First-principles data

Within r2SCAN+rVV10 with HSE06 band edges, Si at an interstitial site (Si_i) in BiSbTe3 (space group P2/m) (ordered alloy, chemical potentials referenced to the elemental phases) (remark: an unsure finite-size correction; a lower state may be missing; not checked against measurements) is found to have a defect formation energy at mid-gap of 1.62 eV and a stable charge state q at midgap EF of 4 e. Zn on Zr's site in HfZrO4 (space group P21) (an ordered alloy, with the pure elements as reservoirs) was studied in rev-vdW-DF2 with HSE06 band edges (remark: not checked against measurements), where its defect formation energy at mid-gap equals 6.80 eV and its stable charge state q at midgap EF equals -2 e.